Simulation summary

With transition-state theory on rev-vdW-DF2//r²SCAN+rVV10 (no better than guessing on published processes), we obtain for the initial uptake of (2,4-dimethylpentadienyl)(ethylcyclopentadienyl)ruthenium after the inhibitor butylphosphonic acid (100 Pa; a layer with a one-molecule gap in each cell wherever it stays) on bare Ru(0001) as against amorphous SiO2 with 4.1 × 10¹⁴ OH/cm² (precursor at 10 Pa) (remark: this method missed its lab check on sticking probabilities; first steps on ideal surfaces, not a film's selectivity; one patch of a glass that a learned potential made; the slab has a lower form; this approach missed its lab check on selectivity; uptake on Ru(0001) is rough; uptake on SiO2 is rough) a log10 of the Ru(0001)/SiO2 uptake rate ratio at 150 °C of -29.1 and a log10 of the Ru(0001)/SiO2 uptake rate ratio at 250 °C of -23.9.